- trigonal TlTiSbO6 in P312: DFT (r2SCAN) effective mass of holes in the a–b plane 7.9 m_e, effective hole mass along the crystallographic c axis 1.9 m_e
- MgTaV2O6 in P1: r²SCAN+U formation enthalpy -2.81 eV atom⁻¹
- hexagonal Nb2Cu3Zn in P6_3/mmc: DFT (r2SCAN) bulk modulus K 173 GPa
- hexagonal CuBr in P6_3/mmc: DFT (r2SCAN) effective mass of holes in the a–b plane 0.82 m_e, effective hole mass along the crystallographic c axis 19 m_e; vs observed: CuBr (F-43m): hole mass = 1.4 m_e, hole mass = 1.4 m_e (weighted average)